According to PBE, YScIn2N4 in P2/m, No. 10 (remark: doubtful) has a hole mass (harmonic mean over directions) of 0.615 m_e.
At the GFN1-xTB (tight binding) level, CuPt-ordered In2PAs (uniaxial strain ε = +1% along [0001]) shows an energy relative to the unstrained cell of 0.580 meV/atom and a uniaxial stress, positive in tension of 0.698 GPa.